Task: estimate the r2SCAN+rVV10 result for a surface Hf atom (bonded to 6 O and N, and to F of the adsorbate; 1.6 Å below the adsorbate-free surface's top heavy atom) beside intact adsorbed MoF6 on monoclinic HfO2(001) after amination, with bridge-bonded NH2 at 3.8 nm⁻² and bridge-bonded OH at 3.8 nm⁻² (adsorbed at a surface density of 0.95 × 10¹⁴ per cm²) (remark: the surface is metastable, as it has a lower form; at best metastable, as a reacted form is lower).
Answer: shortest bond length Hf-O 2.01 Å, longest bond length Hf-O 2.31 Å, bond length Hf-N 2.29 Å and bond length Hf-F (to the adsorbate) 2.58 Å